1. SrMg2Rh(11-20) surface [#160], 11.5 Å thick: r2SCAN nearest-neighbor distance averaged over all atoms 2.743 Å, slab thickness between the outermost nuclei 9.511 Å, shortest interatomic contact 2.524 Å
2. Zr2Cu2Zn [#127], zinc-site indium, site fraction 1/6: r2SCAN density of states N(E) averaged over approximately E_F ± 0.4 eV 0.789 states/eV per atom
3. Sc3RuCoAl2Ga2 [Pm]: LDA density of states N(E) averaged over approximately E_F ± 0.4 eV 0.580 states/eV per atom
4. ScNbCo2 [P4/mmm]: PBEsol+SOC density of states N(E) averaged over approximately E_F ± 0.2 eV 1.099 states/eV per atom, maximum site-projected spin moment 0.780 Bohr magnetons, maximum absolute local orbital moment 0.038 Bohr magnetons
5. TaW2MoP4(11-20) surface [#187], 4.8 Å thick: PBEsol E_vac − E_F 4.55 eV
6. InGaSe2 [#156], atomically thin sheet, 3L: vdW-DF-cx (remark: doubtful) IP 5.43 eV
7. CuB2C8N8 [#12], atomically thin sheet, 1L nanosheet: SOGGA IP 8.65 eV
8. HfNbSnS6 [#149], atomically thin sheet, 2L: HSEsol computed energy band gap 0.00 eV